Calculated properties

1. HoKMo₂O₈ in Pbcn: r2SCAN shifted to the HSE06 gap (remark: 4f levels left out) direct-transition absorption onset at α = 1 × 10⁴ cm⁻¹ 5.23 eV, theoretical onset energy in excess of the band gap Eg 0.23 eV, direct-transition absorption onset at α = 10 × 10⁴ cm⁻¹ 5.46 eV, coefficient of direct absorption for 589 nm light 0.00 per μm, ideal PCE at 0.5 μm absorber thickness (direct transitions only) 0.0 %
2. KSbBr4 in C2/c: r2SCAN+rVV10 shifted to the HSE06 gap direct-transition absorption onset at α = 1 × 10⁴ cm⁻¹ 3.61 eV, theoretical onset energy in excess of the band gap Eg 0.00 eV, direct-transition absorption onset at α = 10 × 10⁴ cm⁻¹ 3.66 eV, coefficient of direct absorption for 589 nm light 0.00 per μm, ideal PCE at 0.5 μm absorber thickness (direct transitions only) 0.9 %
3. CeGdI₂O₂ in P4mm: r2SCAN+rVV10 shifted to the HSE06 gap direct-transition absorption onset at α = 1 × 10⁴ cm⁻¹ 4.15 eV, theoretical onset energy in excess of the band gap Eg 0.55 eV, direct-transition absorption onset at α = 10 × 10⁴ cm⁻¹ 6.47 eV, coefficient of direct absorption for 589 nm light 0.00 per μm, ideal PCE at 0.5 μm absorber thickness (direct transitions only) 0.1 %
4. AsNaO₅Pu in C2/c: r2SCAN shifted to the HSE06 gap direct-transition absorption onset at α = 1 × 10⁴ cm⁻¹ 3.25 eV, theoretical onset energy in excess of the band gap Eg 0.41 eV, direct-transition absorption onset at α = 10 × 10⁴ cm⁻¹ 3.38 eV, coefficient of direct absorption for 589 nm light 0.00 per μm, ideal PCE at 0.5 μm absorber thickness (direct transitions only) 2.4 %